| formula | space group | functional | G_VRH [GPa] | E_Hill [GPa] | max. Γ phonon freq. (computed cell) [cm-1] | mixing enthalpy with respect to Fm-3m SnP and Fm-3m SnAs [meV per atom] | isotropic Poisson ratio (VRH) | polycrystalline longitudinal elastic wave velocity vl [km/s] |
|---|---|---|---|---|---|---|---|---|
| cubic Sn4As3P | Pm-3m | PET-OMAD-S (machine-learned potential) | 33.18 | 86.51 | 164.5 | 8.206 | 0.304 | 4.199 |